Computed values

Ba2Ti2O5S [Pmm2] by DFT-PBE → m_e* 0.59 mₑ
K2SeBr6 (potassium hexabromoselenate) [Fm-3m], +1% uniaxial strain along [110], other dimensions held by DFT (LDA) (remark: doubtful) → m_e* 0.27 mₑ
AlIn3O6 [R3] by DFT-PBE → m_e* 0.19 mₑ
Pb3ZrSn2O9 [Pmm2], +1% biaxial strain in the (001) plane by mBJ → m_e* 0.40 mₑ
SnSiSe4 [C2], -3% biaxial strain in the (010) plane by DFT-PBEsol → m_e* 0.33 mₑ
Ga3Al2Sb5 [C2] by DFT-PBEsol → m_e* 0.03 mₑ
P4S5 (tetraphosphorus pentasulfide) [P21/m], +1.8% shear strain between [100] and [010] by LAK (remark: doubtful) → m_e* 0.87 mₑ
Na4SrTe2F2 [P4/mmm] by r2SCAN+D3(BJ) → m_e* 0.42 mₑ
Y3NbO7 [Cmmm], at 10 GPa by GLLB-SC (remark: doubtful) → m_e* 1.09 mₑ
AgY3S3TeSe [P-6] by revPBE (remark: doubtful) → m_e* 1.19 mₑ
Mo4SSe7 [Pm], +2% uniaxial strain along [100], other dimensions held by rVV10 → m_e* 0.82 mₑ
GaScO3 [R3c] by DFT-PBE → m_e* 0.48 mₑ